Q: What does r2SCAN on HSE06 geometries give for the Ni_Si defect in 4H-CSi [P63mc] (4H polytype, charge -2, spin 1, on the hexagonal site of Si, about C3v symmetry, nucleus: Si with 4 C at 1.81 to 1.91 Å, 3.05 Å from the atom with the most spin, mean of 3 alike) (remark: the isotropic part lacks core polarization)?
A: The isotropic part of the ²⁹Si hyperfine tensor is -8.53 MHz and the A_dip(²⁹Si) (A∥ = A_iso + 2A_dip) is -0.83 MHz.

Q: What does DD-PBE0 on HSE06 geometries give for a Zn_Si-Fe_i pair in Si (charge -1, spin 3/2, about C3v symmetry, nucleus: Si with 4 Si at 2.34 to 2.36 Å, 4.8 Å from the atom with the most spin, mean of 3 alike) (remark: the isotropic part lacks core polarization)?
A: The isotropic part of the ²⁹Si hyperfine tensor is 1.34 MHz and the A_dip(²⁹Si) (A∥ = A_iso + 2A_dip) is -0.70 MHz.